{"formula": "(101) face of α-cristobalite (SiO2) bearing 4.9 NH2 per square nanometre", "case": "reaction N-H* + WF6 → N-WF5* + HF (first ligand exchange), 1.63 nm² cell", "xc": "RPBE//r2SCAN+rVV10", "remark": "not checked against measurements; the surface is metastable, as it has a lower form", "adsorption energy before reaction (negative if bound) [eV]": 0.21, "reaction energy (from the separated reactants to the separated products) [eV]": 0.71, "reaction energy (from the separated reactants to the separated products, at the best site found) [eV]": 0.65, "reaction energy (from the separated reactants to the adsorbed products, before desorption) [eV]": 0.31, "desorption energy of the gaseous product [eV]": 0.40}